Calculated properties

gas-phase ligand-exchange reaction RhCl3 + Al(C2H5)3 → Rh(C2H5)Cl2 + Al(C2H5)2Cl
functional: ωB97X-D3(BJ)
reacting Al-C bond distance in reactant 2: 1.96 Å
Mayer bond order of the reacting Al-C bond in the second reactant: 1.03
Hirshfeld charge of the aluminum atom in the second reactant: 0.57 e

gaseous Al(iBu)Cl2
functional: PBE0-D3(BJ)
Al-C internuclear separation (center-ligand): 1.938 Å
Al-Cl internuclear separation (center-ligand): 2.092 Å
intrinsic atomic orbital partial charge on the central aluminum: 1.05 e
net Bader charge on the Al center: 2.33 e

the product complex of the gas-phase ligand exchange Sn(CH3)4 + AlH3 → SnH(CH3)3 + AlH2(CH3), singlet
functional: ωB97X-D3(BJ)
distance between the Al and C atoms that become bonded in the reaction: 1.97 Å
Mayer bond order for the aluminum–carbon bond established in the course of the reaction: 1.03

the transition state of the gas-phase ligand exchange SiCl(CH3)3 + AlCl3 → SiCl2(CH3)2 + Al(CH3)Cl2, singlet path
functional: ωB97X-D3(BJ)
forming Al–C bond length: 1.99 Å
Mayer bond order between the bond-forming Al and C atoms: 0.83

gas-phase reaction Al(CH3CH(CH3)O)(CH3)2 + cyclo[OSiH2OSiH2] → Al(OSiH2OSiH2CH3)(CH3CH(CH3)O)(CH3), second reactant: a molecular model of a siloxane ring of two Si; surface modeled: silica
functional: ωB97X-D3(BJ)
remark: the new group bends back onto the metal, which a surface may not allow
separation in the product of the aluminum and carbon atoms whose bond was cleaved: 4.10 Å
MBO of the broken Al–C bond in the product: 0.00
r(Al–O) for the bond formed in the product: 1.72 Å
Al-O Mayer BO (bond formed, product): 1.03
r(Si–C) for the bond formed in the product: 1.85 Å
Si-C Mayer BO (bond formed, product): 1.17

reaction intermediate of Ga(CH3)3 + Al(C2H5)3 → Ga(C2H5)(CH3)2 + Al(C2H5)2(CH3) (ligand exchange, gas phase), singlet, both breaking and forming bonds present
functional: ωB97X-D3(BJ)
distance between the Al and C atoms that become bonded in the reaction: 2.12 Å
Mayer bond order for the aluminum–carbon bond established in the course of the reaction: 0.66

intermediate of the gas-phase ligand exchange IrCp(CO)2 + AlH3 → IrH(CO)2 + AlH2Cp, singlet, both breaking and forming bonds present
functional: ωB97X-D3(BJ)
distance between the Al and C atoms that become bonded in the reaction: 2.13 Å
Mayer bond order for the aluminum–carbon bond established in the course of the reaction: 0.82

an intermediate of the gas-phase ligand exchange Al(CH3)2Cl + AlCl3 → Al(CH3)Cl2 + Al(CH3)Cl2, singlet, with both the old and the new bonds
functional: ωB97X-D3(BJ)
distance between the Al and C atoms that become bonded in the reaction: 2.06 Å
Mayer bond order for the aluminum–carbon bond established in the course of the reaction: 0.70

entrance-channel complex of the gas-phase Ga(CH3)3 + AlH(CH3)2 → GaH(CH3)2 + Al(CH3)3 exchange reaction, S = 0
functional: ωB97X-D3(BJ)
distance between the Al and C atoms that become bonded in the reaction: 2.12 Å
Mayer bond order for the aluminum–carbon bond established in the course of the reaction: 0.61

gaseous AlMe(acac)⁻, triplet, anion of: (acetylacetonato)(methyl)aluminium
functional: ωB97X-D3(BJ)
remark: a ground state's spin is unsure
distance from central Al to ligand C: 1.991 Å
distance from central Al to ligand O: 1.793 Å
min ∠C-Al-O: 110 °
largest angle subtended at Al by C and O: 111 °
O–Al–O angle: 102 °

the transition state of the gas-phase reaction Al(CH3CH(CH3)O)(CH3)2 + B(OH)(OSiH3)2 → Al(OB(OSiH3)2)(CH3CH(CH3)O)(CH3) + CH4, singlet path; second reactant: a molecular model of boron's hydroxyl; surface modeled: silica
functional: ωB97X-D3(BJ)
length of the Al-C bond being cleaved: 2.11 Å
breaking-bond Al-C MBO: 0.73
length of the H-O bond being cleaved: 1.17 Å
breaking-bond H-O MBO: 0.42
forming Al–O bond length: 1.88 Å
Mayer bond order between the bond-forming Al and O atoms: 0.62

gaseous AlMe2I
functional: PBE0-D3(BJ)
Al-C internuclear separation (center-ligand): 1.942 Å
Al-I internuclear separation (center-ligand): 2.496 Å
intrinsic atomic orbital partial charge on the central aluminum: 0.97 e
net Bader charge on the Al center: 2.25 e

gas-phase ligand-exchange reaction Al(CH3)2Cl + Si2H6 → AlH(CH3)Cl + CH3SiH2SiH3
functional: ωB97X-D3(BJ)
d(Al-C) for the reacting bond of reactant 1: 1.94 Å
MBO of the reacting Al–C bond in reactant 1: 1.10
Hirshfeld stockholder charge of the first reactant's aluminum atom: 0.58 e
reacting Si-H bond distance in reactant 2: 1.49 Å
Mayer bond order of the reacting Si-H bond in the second reactant: 0.95
partial atomic charge (Hirshfeld) on the reacting silicon of the second reactant: 0.2 e

activated complex of the gas-phase reaction in which SiH4 silylates Al(C2H5)3 to yield Al(C2H5)2(SiH3) and C2H6, singlet-state reaction
functional: ωB97X-D3(BJ)
length of the Al-C bond being cleaved: 2.12 Å
breaking-bond Al-C MBO: 0.65
length of the H-Si bond being cleaved: 1.87 Å
breaking-bond H-Si MBO: 0.39
forming Al–Si bond length: 2.63 Å
Mayer bond order between the bond-forming Al and Si atoms: 0.45

gas-phase complex formed between Al(CH3)3 and cyclic OSiH2OSiH2 before they react to yield Al(OSiH2OSiH2CH3)(CH3)2, singlet; second reactant: a molecular model of a siloxane ring of two Si; surface modeled: silica
functional: ωB97X-D3(BJ)
interatomic distance R(Al-C) for the bond cleaved during the reaction: 1.99 Å
Mayer bond order for the aluminum–carbon bond that undergoes cleavage in the reaction: 0.97
interatomic distance R(Si-O) for the bond cleaved during the reaction: 1.71 Å
Mayer bond order for the silicon–oxygen bond that undergoes cleavage in the reaction: 0.89
distance between the Al and O atoms that become bonded in the reaction: 1.97 Å
Mayer bond order for the aluminum–oxygen bond established in the course of the reaction: 0.41

TS structure for the gas-phase reaction between Al(CH3)3 and Si(NH2)4 forming Al(NHSi(NH2)3)(CH3)2 with loss of CH4, singlet path; second reactant: a molecular model of an amino group; surface modeled: silicon nitride
functional: ωB97X-D3(BJ)
length of the Al-C bond being cleaved: 2.16 Å
breaking-bond Al-C MBO: 0.62
length of the H-N bond being cleaved: 1.33 Å
breaking-bond H-N MBO: 0.36
forming Al–N bond length: 1.93 Å
Mayer bond order between the bond-forming Al and N atoms: 0.67

transition state of the gas-phase reaction Al(CH3CH(CH3)O)(CH3)2 + Si(OH)(NH2)3 → Al(CH3CH(CH3)O)(OSi(NH2)3)(CH3) + CH4, singlet path; second reactant: a molecular model of a silanol on nitride; surface modeled: silicon nitride
functional: ωB97X-D3(BJ)
length of the Al-C bond being cleaved: 2.11 Å
breaking-bond Al-C MBO: 0.70
length of the H-O bond being cleaved: 1.20 Å
breaking-bond H-O MBO: 0.41
forming Al–O bond length: 1.84 Å
Mayer bond order between the bond-forming Al and O atoms: 0.69

gas-phase reaction Al(CH3CH(CH3)O)(CH3)2 + cyclo[NHSiH2NHSiH2] → Al(cyclo[NSiH2NHSiH2])(CH3CH(CH3)O)(CH3) + CH4, second reactant: a molecular model of a silazane ring of two Si; surface modeled: silicon nitride
functional: ωB97X-D3(BJ)
d(Al-C) for the reacting bond of reactant 1: 1.95 Å
MBO of the reacting Al–C bond in reactant 1: 1.08
Hirshfeld stockholder charge of the first reactant's aluminum atom: 0.61 e

reactant complex of the gas-phase ligand exchange Pt(MeCp)(CH3)3 + AlH(CH3)2 → PtH(MeCp)(CH3)2 + Al(CH3)3, S = 0
functional: ωB97X-D3(BJ)
distance between the Al and C atoms that become bonded in the reaction: 3.75 Å
Mayer bond order for the aluminum–carbon bond established in the course of the reaction: 0.00

gas-phase complex formed between Al(CH3)3 and HN(CH3)2 before protolysis releases CH4 and leaves Al(N(CH3)2)(CH3)2, S = 0
functional: ωB97X-D3(BJ)
interatomic distance R(Al-C) for the bond cleaved during the reaction: 1.98 Å
Mayer bond order for the aluminum–carbon bond that undergoes cleavage in the reaction: 1.03
interatomic distance R(H-N) for the bond cleaved during the reaction: 1.02 Å
Mayer bond order for the hydrogen–nitrogen bond that undergoes cleavage in the reaction: 0.94
distance between the Al and N atoms that become bonded in the reaction: 2.07 Å
Mayer bond order for the aluminum–nitrogen bond established in the course of the reaction: 0.46

intermediate of the gas-phase ligand exchange Rh(CH2CHCHCH2)Cp + Al(CH3)3 → Rh(CH2CHCHCH2)(CH3) + Al(CH3)2Cp, singlet, both breaking and forming bonds present
functional: ωB97X-D3(BJ)
distance between the Al and C atoms that become bonded in the reaction: 2.15 Å
Mayer bond order for the aluminum–carbon bond established in the course of the reaction: 0.76

gaseous [AlMe2(NH2)]2
functional: PBE0-D3(BJ)
Al-C internuclear separation (center-ligand): 1.963 Å
Al-N internuclear separation (center-ligand): 1.960 Å
intrinsic atomic orbital partial charge on the central aluminum: 1.15 e
net Bader charge on the Al center: 2.39 e
through-space distance between the two central atoms: 2.825 Å

gas-phase reaction Al(CH3)3 + Si(O)(OSiH3)2 → Al(OSi(CH3)(OSiH3)2)(CH3)2, second reactant: a molecular model of a silanone, which is an Si=O; surface modeled: silica
functional: ωB97X-D3(BJ)
remark: the new group bends back onto the metal, which a surface may not allow
separation in the product of the aluminum and carbon atoms whose bond was cleaved: 4.33 Å
MBO of the broken Al–C bond in the product: 0.00
r(Al–O) for the bond formed in the product: 1.73 Å
Al-O Mayer BO (bond formed, product): 1.01
r(Si–C) for the bond formed in the product: 1.84 Å
Si-C Mayer BO (bond formed, product): 1.22

reaction of AlH(CH3)2 with SiH4 to form AlH(SiH3)(CH3) and CH4 in the gas phase
functional: ωB97X-D3(BJ)
d(Al-C) for the reacting bond of reactant 1: 1.95 Å
MBO of the reacting Al–C bond in reactant 1: 1.06
Hirshfeld stockholder charge of the first reactant's aluminum atom: 0.55 e
reacting H-Si bond distance in reactant 2: 1.48 Å
Mayer bond order of the reacting H-Si bond in the second reactant: 0.96